DFT results

## a-InGaZnO$_4$ at a low density of 5.24 g/cm³, O atom (neighbours Ga at 1.82 Å (which has 4 O), Ga at 1.85 Å (4 O), Ga at 2.01 Å (4 O); 2.6 Å from the defect) at interstitial H (charge -1; as H on metal; nearest metals Ga at 1.6 Å, In at 2.7 Å, Ga at 2.7 Å, Ga at 2.9 Å and Zn at 2.9 Å)
DFT (r2SCAN) results
remark: not checked against measurements; a learned potential made the glass; usually not the lowest form at this charge; without the cell's charged background, about 0.2 eV higher per unit of positive charge; with the core hole its sign may differ
initial-state O 1s binding-energy shift (relative to its element's mean in the defect-free film): 0.10 eV
initial-state O 1s binding-energy shift (relative to the same atom without the defect): -0.53 eV